Simulation summary

Calculations on an ordered monolayer of the thiol C4H10S (R-SH → RS* + ½ H2, R = butyl) on pristine Ag(111) (packing density 3.97 molecules/nm², 2 per supercell) with r2SCAN+rVV10 on rev-vdW-DF2 geometries (remark: not checked against measurements) yield a φ (uncoated substrate) of 4.55 eV. With HSE06 on r2SCAN geometries, we obtain for a Ga atom (bonded to 4 O; 3.73 Å from the defect) at interstitial H (charge -1; as a hydroxyl; nearest metals Ga at 2.5 Å, Ga at 2.6 Å, Zn at 2.7 Å, Zn at 2.7 Å and Zn at 3.0 Å) in a-In–Ga–Zn–O with cation ratio In:Ga:Zn = 2:1:2 (remark: such values missed their lab check; a learned potential made the glass; it may ionize in a larger cell; metals trap two of the electrons, and in HSE06 such forms are almost never as stable as charge +1; includes a lasting rearrangement of the glass; the sign means little, as η is near 1) a ⁷¹Ga quadrupole coupling C_Q (eQV_zz/h) of 12.5 MHz. Calculations on a neutral C atom on Si's site in Br-covered Si(001)-2×1 (2.36 nm² cell) with r2SCAN+rVV10 yield a mean C-host bond distance (C in the 6th atomic layer) of 2.01 Å and a mean length of the C atom's bonds to the host (in the ninth atomic layer) of 2.01 Å. Calculations on gaseous ZrBr (name: zirconium monobromide) with binary-encounter-Bethe (BEB) theory on Hartree-Fock orbitals with an ωB97M-V threshold (remark: not checked against measurements; Hartree-Fock's electronic state may differ from DFT's; a ground state's spin is unsure) yield a total electron-impact ionization cross section at 50 eV of 10.5 Å², a total electron-impact ionization cross section at 70 eV of 10.2 Å², a total electron-impact ionization cross section at 100 eV of 9.39 Å², a total electron-impact ionization cross section at 200 eV of 6.92 Å², a total electron-impact ionization cross section at 500 eV of 3.86 Å² and a total electron-impact ionization cross section at 1000 eV of 2.30 Å². Calculations on the gas-phase dissociative electron attachment e⁻ + ZnMe(CH2tBu) → ZnMe⁻ + CH2tBu with r2SCAN-D4//ωB97X-D3(BJ) (remark: not checked against measurements) yield a minimum energy thermochemically required for the reaction at 0 K of 2.07 eV. With transition-state theory on optB88-vdW//r2SCAN+rVV10, we obtain for the reaction O-H* + BuCHCH2 → O-(BuCHCH2·H)* (BuCHCH2 = 1-hexene) on amorphous HfO2 surface bearing 6.7 OH groups per nm² (1.19 nm² slab cell, gas phase at 10 Pa) (remark: r2SCAN+rVV10 missed its lab check on sticking probabilities; one patch of a glass that a learned potential made) an Arrhenius activation energy Ea with the adsorbed state as initial state, T = 250 °C of 1.61 eV, a log10[k(250 °C)/s⁻¹] for the adsorbed precursor state reacting of -5.3 and a log10(r_fwd / s⁻¹) per site at 250 °C, reverse reaction neglected of -9.6. Calculations on an O atom (bonded to 2 In, 1 Ga and 1 Zn at 1.86 to 2.24 Å) in a-In–Ga–Zn–O with cation ratio In:Ga:Zn = 3:1:2 (melt-quench model no. 1, without defects) with r2SCAN with semicore states (remark: such values missed their lab check; a learned potential made the glass) yield a C_Q (e²qQ/h) of ¹⁷O of 1.48 MHz. With rev-vdW-DF2//r2SCAN+rVV10, we obtain for the reaction MoO2Cl2 → MoO2Cl* + Cl* at a full inhibitor layer of acetic acid (bound by AcOH → C2H3O2* + ½ H2; 7.4 per nm²) on bare W(110) surface (1.48 nm² periodic slab model) (remark: not checked against measurements; the inhibitors move aside, over an unknown barrier) an energy change of reaction from isolated reactants to adsorbed products of 0.63 eV.